Simulation summary

Crystal	Symmetry	Case	Theory	Result
In4AsSb3	#121	-	hybrid DFT (HSE06)	average volume per atom 33.2 Å³/atom
CoIrAl	#216	-	SOGGA	density of states within about 0.2 eV of the Fermi energy 0.708 states/eV per atom; average Fermi velocity 3.477 10⁵ m/s; spin polarization around the Fermi energy -63.03 %; largest local spin magnetic moment μ_spin 1.771 μ_B
Au2CuGa	P4/mmm	on the lattice of Pt2CuGa	DFT (LDA)	density of states within about 0.2 eV of the Fermi energy 0.285 states/eV per atom; average Fermi velocity 10.79 10⁵ m/s
TiV2W	#71	(100) in-plane biaxial strain of -1%	vdW-DF3-opt2	density of states within about 0.2 eV of the Fermi energy 1.384 states/eV per atom; average Fermi velocity 3.092 10⁵ m/s
CN6O	#62	+2.25% (001) biaxial strain, out-of-plane dimension fixed	r2SCAN0	calculated E_g (direct) 5.894 eV
Pb3SnS4	#15	uniaxial [001] strain of -0.5%	DFT-PBEsol	E_strain 0.133 meV atom⁻¹; axial stress under uniaxial loading (tensile positive) -0.310 GPa
rhombohedral perovskite LaCuO3	-	-	hybrid DFT (HSE06)	calculated bandgap energy 0.00 eV
NiAg6	I4/mmm	-	PBEsol+DMFT	largest local d moment surviving at long times in the paramagnet 0.388 μ_B; maximum equal-time d-shell moment 0.997 μ_B; quasiparticle mass renormalization 1.724